First-principles data

| formula | space group | case | method | result | measured |
|---|---|---|---|---|---|
| Nb2RhS6 | - | neutral Rh vacancy in a sheet, 45-atom cell | rev-vdW-DF2 | electronic density of states near the Fermi level (within about 0.4 eV) 0.447 states/eV per atom | - |
| Ag2SnSe3 | Fdd2 | (010) surface, 19.2 Å film | DFT (PBEsol) | calculated energy gap 0.27 eV | bulk Ag2SnSe3 (phase not stated): band gap = 0.81 eV (293 K, photoelectric gap, photoconductivity) |